Computed values

Compound, Symmetry, Method, Remark, ΔH_mix relative to Ga3AlN3As (Pm) and B3AlN3As (Pm) [meV/atom]
GaB2AlN3As, "Pm, #6", r2SCAN meta-GGA, doubtful: the cell and its end members may not have kept one structure, 112.6